First-principles data

Within HSE06, Pd substituting for Si in Bi4Si3O12 in I-43d (1 in 6) (remark: doubtful: it includes the strain energy of another functional's geometry) is found to have an energy of substitution of 10.98 eV.
Within r2SCAN+SOC, Ta incorporated on the Bi sublattice in anti-ThCr2Si2-type La₂BiO₂ (1-in-5 replacement) is found to have an energy of substitution of 5.64 eV.
Within SCAN+rVV10, vanadium incorporated on the Al sublattice in zincblende aluminum phosphide in F4̄3m (1-in-27 replacement) (remark: doubtful: it includes the strain energy of another functional's geometry) is found to have an energy of substitution of 1.28 eV.
Within r2SCAN, Ge substituting for Al in CoAl2S4 in I41/amd (1 in 8) (remark: not the ground state) is found to have an energy of substitution of 2.81 eV.
Within PET-OMat-S (machine-learned potential), Al substituting for Mn in MnGa2Se4 in I-4 (1 in 5) is found to have an energy of substitution of -0.71 eV.
Within PET-OMAD-S (machine-learned potential), Rh substituting for Ir (site 2 of 3) in V3Ir5 in Amm2 (1 in 20) is found to have an energy of substitution of 0.16 eV.
Ge incorporated on the N sublattice (4-fold site) in N₂H₃I₃ in P2₁/m (1-in-8 replacement) was studied in r2SCAN+rVV10 (remark: doubtful: it includes the strain energy of another functional's geometry), where its energy of substitution equals -2.22 eV.
S incorporated on the Se sublattice (site 3 of 4) in wurtz-kesterite Li₂ZnGeSe₄ (1-in-16 replacement) was studied in PBEsol, where its energy of substitution equals -0.30 eV.
Within r2SCAN+rVV10, Sc incorporated on the Bi sublattice in rhombohedral bismuth(III) selenide in R3̄m (1-in-14 replacement) is found to have an energy of substitution of -3.66 eV.
Within r2SCAN, W substituting for Mo in CaMo2O4 in Imma (1 in 8) is found to have an energy of substitution of 0.87 eV.
Within rev-vdW-DF2, S incorporated on the Te sublattice (site 2 of 3) in SbTe in P3̄m1 (1-in-24 replacement) (remark: doubtful) is found to have an energy of substitution of -0.19 eV.
Within SevenNet-l3i5 (machine-learned potential), Rh incorporated on the In sublattice in thortveitite-type indium disilicate (1-in-8 replacement) is found to have an energy of substitution of 3.55 eV.
Au incorporated on the Zn sublattice (3-fold site) in CdZnSiO₄ in Cm (1-in-4 replacement) was studied in AM05 (remark: doubtful: it includes the strain energy of another functional's geometry), where its energy of substitution equals 4.29 eV.
Se substituting for Ge in Zr3GeO8 in I-42m (1 in 4) was studied in r2SCAN+rVV10, where its energy of substitution equals 5.13 eV.
Within r2SCAN+SOC, Hf incorporated on the Nb sublattice in Nb₆RhAu in Pm3̄ (1-in-24 replacement) (remark: doubtful: it includes the strain energy of another functional's geometry) is found to have an energy of substitution of -0.31 eV.
Within SevenNet-0 (machine-learned potential), O incorporated on the N sublattice (next to 2 Hf and 4 Ti) in HfTi₇C₂N₂ in Pmm2 (1-in-6 replacement) is found to have an energy of substitution of -0.35 eV.